Simulation summary

[transition-state theory on HSE06-D3(BJ)//r2SCAN+rVV10] Si(110) surface covered with adsorbed hydrogen, reaction GaCl3(g) + H* → GaCl2* + HCl(g) (exchange with a surface group; the two bonds swap partners) at a surface Si atom, 1.25 nm² supercell (remark: not checked against measurements; a higher saddle may lie on the way; other bonds change too): log10 of the rate coefficient in s⁻¹ for crossing the barrier out of the adsorbed state at 800 °C = 6.3, log10 of the rate coefficient in s⁻¹ for crossing the barrier out of the adsorbed state at 1000 °C = 7.4
[transition-state theory on r2SCAN+rVV10] silanol-terminated SiO₂(101) in the α-cristobalite structure, α_OH = 4.9 OH/nm² (single silanols only), reaction O-SiH3* + H2O2 → O-SiH2(OOH)* + H2 (co-reactant's ligand exchange; following O-H* + SiH3(NiPr2) → O-SiH3* + HNiPr2; the grafted Si is bonded to one O of the surface), 1.63 nm² supercell (remark: this method missed its lab check on barriers; a lower path may exist): log10 of the rate coefficient in s⁻¹ for crossing the barrier out of the adsorbed state at 300 °C = 1.5, log10 of the rate coefficient in s⁻¹ for crossing the barrier out of the adsorbed state at 400 °C = 2.9